DFT results

At the PET-OMat-S+D3(BJ) (machine-learned potential) level, BaCaAs2 in P-6m2 shows an elastic constant C44 of 26.47 GPa, an isotropic Poisson ratio (VRH) of 0.294, an aggregate compressional wave velocity V_P of 3.836 km s⁻¹, a S-wave velocity of the polycrystalline material of 2.072 km s⁻¹ and an elastic Debye temperature θ_D of 219.6 K. At the r²SCAN level, HfMoO5 in C2/c shows an average electron effective mass of 1.24 m_e.